Simulation summary

| Formula | Space group | Case | Functional | Result |
|---|---|---|---|---|
| O'3-NaNiO2 | - | double counting: following, kelvin: 600 | r2SCAN+DMFT at 600 K, paramagnetic | largest screened local moment along one axis from paramagnetic DMFT 0.98 μB; highest DMFT-calculated instantaneous local moment along the quantization axis 1.31 μB |
| AlVO3 | R-3, #148 | double counting: following, kelvin: 600 | r2SCAN+DMFT at 600 K, paramagnetic | largest screened local moment along one axis from paramagnetic DMFT 1.93 μB |
| Ag2CuRuO4 | P2/m | u: 8.5, double counting: following, kelvin: 600 | r2SCAN+DMFT at 600 K with U = 8.5 eV, paramagnetic | largest screened local moment along one axis from paramagnetic DMFT 1.71 μB; highest DMFT-calculated instantaneous local moment along the quantization axis 2.05 μB |